First-principles data

Crystal  Symmetry  experiment  Method  Magnetic moment [μB/atom]
RbNa2LuF6  P42/n  -  r²SCAN  0.0
Th4Si3Te2  P-3m1  -  r²SCAN  0.0
Fe2N  P-3m1  Fe2N (ζ, Pbcn): saturation moment per atom = 0.033 μB  r²SCAN  0.0
LiPd4H5  I4/m  -  r²SCAN  0.0
Sr3In2P4  Pnnm  -  r²SCAN  0.0
GeP2Br2  P21  -  r2SCAN+rVV10  0.0
PtCu4Al2  C2/m  -  r²SCAN  0.0
hexagonal LiBH4  -  -  r2SCAN+rVV10  0.0
Cs2AgYCl6  Fm-3m  -  vdW-DF-cx  0.0
HgBeAl2Te5  P1  -  r²SCAN  0.0
B2 AgCl  -  -  r2SCAN+rVV10  0.0
Pb2SnF6  Cmcm  -  r2SCAN+rVV10  0.0
Ba4Te3  I-43d  -  r2SCAN+rVV10  0.3
CaZrH4  P4/mmm  -  r²SCAN  0.0
La3PdIn5  P-62m  -  r²SCAN  0.0
Na8Pd3As  R-3m  -  r²SCAN  0.0
NaMgPO4  Pc  -  r2SCAN+rVV10  0.0
Ta2WAlC2  P63/mmc  -  r²SCAN  0.0
Ca2Pt2Ga  C2/c  -  r²SCAN  0.0
Mo3P  I-42m  -  r²SCAN  0.0
KAu3S2  P-3m1  -  r²SCAN  0.0
BeNH  P4/nmm  -  r²SCAN  0.0
CoRh(BO3)2  R-3  -  r²SCAN  0.0
Na4CaBi2  R-3m  -  r2SCAN+rVV10  0.0